DFT results

Formula & Symmetry & System & Method & Remark & Result & experimental value \\
\hline
trigonal Si$_{5}$C$_{3}$Ge$_{2}$ & P3m1, #156 & - & PET-MAD-S 1.6 (machine-learned potential) & - & volume 13.9 Å³ per atom & - \\
Hg6S5Se & P31m & - & HSE06 & - & calculated band gap 0.33 eV & - \\
rhombohedral MnAl$_{2}$GeO$_{6}$ & R3, #146 & constrained to the MnAl$_{2}$SnO$_{6}$ lattice & HSE06 & - & elastic constant C44 71.67 GPa; largest spin moment on one atom 4.370 μB; Poisson's ratio (Hill average) 0.271; longitudinal speed of sound in a polycrystal 7.874 km/s; transverse speed of sound in a polycrystal 4.413 km/s; elastic Debye temperature 680.4 K & - \\
trigonal CdMg$_{2}$ZnS$_{4}$ & P3m1, #156 & - & r2SCAN & - & mean electron effective mass 0.24 electron masses & - \\
TiS2Br2 & C2/m & - & PET-OMAD-S+D3(BJ) (machine-learned potential) & - & bulk modulus 30 GPa & - \\
tetragonal La$_{2}$Ni$_{3}$MnGe$_{4}$ & P$\bar{4}$m2, #115 & - & HSE06 & - & formation energy -0.71 eV per atom & - \\
rhombohedral Hg$_{5}$Be$_{2}$Te$_{7}$ & R$\bar{3}$m, #166 & - & BEEF-vdW & doubtful: it includes the strain energy of another functional's geometry & formation energy 0.17 eV per atom & - \\
PbCd2SeTe2 & P3m1 & at 2 GPa & PBEsol & - & hole mass (harmonic mean over directions) 0.305 m_e & - \\
PbGe2S3 & P21/m & on the lattice of PbGe2Se3 & vdW-DF2 & - & calculated smallest direct gap 0.582 eV & - \\
orthorhombic tribromofluoromethane & Pnma, #62 & at 1.5 GPa & rVV10 & - & volume 23.0 Å³ per atom & - \\
TaGeW2Si2 & Amm2 & - & WC & - & density of states within about 0.2 eV of the Fermi level 0.574 states/eV per atom & - \\
monoclinic zinc molybdate & C2/c, #15 & - & HISS & - & mean electron effective mass 3.07 electron masses & - \\
orthorhombic zinc tin arsenide & Ama2, #40 & - & PET-OMAD-S (machine-learned potential) & - & shear modulus (Hill average) 28.34 GPa; Young's modulus (Hill average) 72.96 GPa; highest zone-centre vibration of the computed cell 254.8 cm⁻¹; energy relative to the I-42d order 14.39 meV/atom; Poisson's ratio (Hill average) 0.287; longitudinal speed of sound in a polycrystal 4.141 km/s & ZnSnAs2 (I-42d): Young's modulus = 97.7 GPa \\
tetragonal BaCa$_{3}$Mg$_{4}$Sb$_{4}$H$_{4}$ & I4mm, #107 & - & PET-OMAD-S (machine-learned potential) & - & elastic constant C44 26.92 GPa; Poisson's ratio (Hill average) 0.255; longitudinal speed of sound in a polycrystal 4.103 km/s; transverse speed of sound in a polycrystal 2.354 km/s; elastic Debye temperature 280.5 K & - \\
Ba2In2O5 & C2/m & - & r2SCAN & - & median energy of the optical transitions 8.282 eV & - \\
C16H8N2 & P-1 & at 2 GPa & DD-PBE0 & - & calculated band gap 2.72 eV & - \\